Calculated properties

With HSE06-D3(BJ)//r2SCAN+rVV10, we obtain for the etch step (*O)3SiF + HF(g) + H2O(g) → (*O)2SiF2 + *OH + H2O(g) (HF breaking the Si-O back bond, with H2O as the proton's relay) on α-quartz SiO2(10-10) with 7.6 vicinal silanols per nm² (1.31 nm² surface cell) (remark: not checked against measurements; the reference surface relaxed to a lower form) a co-adsorption energy of both molecules before reaction (negative if bound) of -1.35 eV, a reaction energy (from the separated reactants to the separated products) of 0.22 eV, a reaction energy (from the separated reactants to the separated products, at the best site found) of -0.27 eV and a reaction energy (from the separated reactants to the adsorbed products, before desorption) of -0.24 eV.

Calculations on the etch step (*Si)(*SiH)2SiF + HF(g) + NH3(g) → (*Si)(*SiH)SiF2 + *SiH2 + NH3(g) (HF breaking the Si-Si chain bond, with NH3 as the proton's relay) on Si(110) surface with each topmost Si atom bonded to one H atom (1.25 nm² surface cell) with rev-vdW-DF2//r2SCAN+rVV10 (remark: not checked against measurements) yield a co-adsorption energy of both molecules before reaction (negative if bound) of -0.96 eV, a reaction energy (from the separated reactants to the separated products) of -0.27 eV, a reaction energy (from the separated reactants to the adsorbed products, before desorption) of -0.58 eV and a desorption energy of the gaseous product of 0.31 eV.